r²SCAN+rVV10 predicts that the TaC/Al0.75Y0.25N/TaC stack in short circuit ((0001)-oriented wurtzite film, C-terminated (111) electrodes) (abrupt single-domain model, film of 8 cation layers, zigzag-chain ordering of the minority cation, NaCl-type TaC coherently strained to the film, at the interface where P points from the electrode into the film) (remark: not checked against measurements; the electrode is strained by up to 6.2%) has an areal density of N(film)–C(electrode) contacts of 10.7 per nm², a shortest distance from a film nitrogen atom to an electrode carbon atom of 1.43 angstrom, an average length of interfacial contacts between N atoms of the film and C atoms of the electrode of 1.45 angstrom, an areal density of Y(film)–C(electrode) contacts of 8.1 per nm², a shortest distance from a film yttrium atom to an electrode carbon atom of 2.43 angstrom and an average length of interfacial contacts between Y atoms of the film and C atoms of the electrode of 2.44 angstrom.